DFT results

According to DFT (r2SCAN), tetragonal CaGeN (111) (space group P4/nmm) has a work function of 3.16 eV. At the r2SCAN+U+rVV10 level, monoclinic V4CuO11 (001) (space group Cm) (remark: may be polar) shows a surface energy of 0.69 J/m². At the the study of doping limits (r2SCAN, against HSE06's band edges) level, orthorhombic ZnSiAsP (space group I212121) shows a n-type doping limit below the conduction-band bottom of 0.15 eV, a p-type doping limit above the valence-band top of -0.20 eV and a lower doping limit of -0.20 eV. At the r2SCAN+rVV10 level, LiNbO3-type ZnSnO3 (space group R3c) shows a density of 6.90 g/cm³, an energy above competing phases of 22 meV/atom and a cohesive energy of 4.52 eV/atom. According to r2SCAN+rVV10, orthorhombic La5Sb4I (011) (space group Immm) has a surface energy of 0.73 J/m². At the r2SCAN+U level, monoclinic CrMnF5 (space group C2/c) shows a density of 3.71 g/cm³ and an energy above competing phases of 15 meV/atom. As measured, CrMnF5 (orthorhombic) has a density of 3.73 g/cm³ (X-ray density). According to the study of adsorption in HSE06 (starting from r2SCAN's structures), the (103) surface of SrBe2P2 (space group I4/mmm) has an adsorption energy of O by HSE06 of -0.01 eV, an adsorption energy of S by HSE06 of -0.53 eV and an adsorption energy of O less that of S by HSE06 of 0.52 eV. According to r2SCAN+rVV10, orthorhombic InCs3As2 (010) (space group Ibam) has an ionization energy of 2.05 eV.